Computed values

| Formula | Case | Method | Remark | Valence band maximum below the vacuum level [eV] |
|---|---|---|---|---|
| GaN | 2D form | DFT-PBE | - | 5.30 |
| Sb$_4$Se$_5$S | 2D form, uniaxial strain ε$_{yy}$ = +1.6%, y in-plane and ⊥ shortest lattice vector | DFT-PBE | - | 5.69 |
| Ge2SbScSe5 | sheet, +2% biaxial strain in its plane | DFT-r2SCAN | doubtful | 5.15 |
| InScSTe$_2$ | 2D form, -1% in-plane biaxial strain | DFT-HSE06 | doubtful | 5.16 |
| Sb$_2$Te$_3$ | 2D form, -0.8% uniaxial strain along the shortest lattice vector | HSE06@PBE | - | 5.15 |
| WTeSe | 2D form, +2.25% in-plane biaxial strain | DFT-PBEsol | - | 4.96 |
| ScSbSeTe2 | sheet | DFT-PBE | doubtful | 5.79 |
| InTe | 2D form, in the unit cell of InSe | DFT-PBEsol | - | 5.04 |
| MoSTe | 2D form | DFT-r2SCAN | doubtful | 4.53 |
| Sb$_3$GaSe$_4$Te$_2$ | 2D form, +3% in-plane biaxial strain | DFT-PBE | doubtful | 4.98 |
| La$_2$OSe$_2$ | 2D form | optB88-vdW | - | 4.97 |
| W2SSe3 | sheet, +1% uniaxial strain in its plane, at right angles to a shortest lattice vector | PW91 | doubtful | 5.18 |
| GaSe | sheet, +1.6% biaxial strain in its plane | DFT-PBE | - | 5.71 |
| SnGeSeTe | 2D form, +1% uniaxial strain along the shortest lattice vector | DFT (LDA) | doubtful | 5.05 |
| ZrSnS$_4$ | 2D form, uniaxial strain ε$_{yy}$ = -1%, y in-plane and ⊥ shortest lattice vector | DFT-PBE | - | 6.59 |
| PtO$_2$ | 2D form | DFT-PBE | - | 6.99 |